DFT results

Calculations on the vacancy-C pair (Vac(O)–C(O)) in β-Ga2O3 in C2/m (charge -1, spin 1/2, on the O site with 3 Ga at a mean 1.91 Å and the O site with 4 Ga at a mean 2.01 Å, about Cs symmetry, nucleus: O with 3 Ga at 1.83 to 1.95 Å, 3.53 Å from the atom with the most spin, mean of 2 alike) with hybrid DFT (HSE06) (remark: this charge is never the stable one) yield an oxygen-17 hyperfine interaction tensor eigenvalue closest to zero of -6.83 MHz, a ¹⁷O A-tensor eigenvalue of intermediate magnitude of -6.96 MHz, a largest-magnitude principal value of the ¹⁷O hyperfine tensor of -11.2 MHz and an A_iso^core(¹⁷O) of 0.81 MHz.

Calculations on the Nb-Ga pair (Nb(Zr)–Ga(Zr)) in m-ZrO2 (charge -1, spin 1/2, about C1 symmetry, nucleus: O with 3 Zr at 2.15 to 2.27 Å and 1 Nb at 2.25 Å, 2.25 Å from the atom with the most spin) with hybrid DFT (HSE06) yield an oxygen-17 hyperfine interaction tensor eigenvalue closest to zero of 2.74 MHz, a ¹⁷O A-tensor eigenvalue of intermediate magnitude of -4.00 MHz, a largest-magnitude principal value of the ¹⁷O hyperfine tensor of 4.14 MHz and an A_iso^core(¹⁷O) of 0.62 MHz.